At the PBEsol on HSE06 geometries level, a boron–vacancy defect pair (B_Ga–Vac_Ga) in wurtzite GaN (charge 0, spin 3/2, about C1 symmetry, nucleus: Ga with 4 N at 1.92 to 1.99 Å, 3.62 Å from the atom with the most spin) (remark: the isotropic part lacks core polarization) shows a gallium-69 contact hyperfine constant of -28.6 MHz and an axial hyperfine coupling constant b of ⁶⁹Ga (with A∥ = a + 2b) of 0.16 MHz.